(0001) surface of α-quartz (SiO₂) with 9.7 geminal silanol groups per nm², F atom (in CF2; bonded to C; one of 2 alike) of reacted CF2 (turned into CHF2O (with OH from the slab, on Si)), coverage 0.70 per nm² by r2SCAN ΔSCF on r2SCAN+rVV10 geometries (remark: not checked against measurements; other products may be lower) -> F 1s core-level shift (CLS) from the line of F bound to C in gas-phase CF₂ -3.11 eV, F 1s XPS shift due to initial-state effects, relative to C-bound F in CF₂ vapor -1.66 eV, final-state component ΔE_final of the F 1s shift from F bonded to C in CF₂ gas -1.45 eV
amorphous Al2O3 with 7.2 OH per nm², F atom (in F5Mo; bonded to Mo; one of 4 alike) of reacted MoF6 (split into F5MoO (with O from the slab, with no bond to the surface) and F (on Al)), coverage 0.90 per nm² by r2SCAN ΔSCF on r2SCAN+rVV10 geometries (remark: not checked against measurements; one small patch, and a learned potential made the glass; the surface is metastable, as it has a lower form; includes a rearrangement of the slab; other products may be lower) -> F 1s core-level shift (CLS) from the line of F bound to Mo in gas-phase MoF₆ -2.61 eV, F 1s XPS shift due to initial-state effects, relative to Mo-bound F in MoF₆ vapor -1.82 eV, final-state component ΔE_final of the F 1s shift from F bonded to Mo in MoF₆ gas -0.79 eV
hydroxylated (1̄11) surface of monoclinic HfO₂ with 2.3 terminal and 2.3 bridging OH groups per nm², F atom (bonded to Hf, and to Hf of the surface; one of 2 alike) of intact adsorbed HfF4, coverage 0.76 per nm² by r2SCAN ΔSCF on r2SCAN+rVV10 geometries (remark: not checked against measurements) -> F 1s core-level shift (CLS) from the line of F bound to Hf in gas-phase HfF₄ -2.05 eV, F 1s XPS shift due to initial-state effects, relative to Hf-bound F in HfF₄ vapor -0.50 eV, final-state component ΔE_final of the F 1s shift from F bonded to Hf in HfF₄ gas -1.55 eV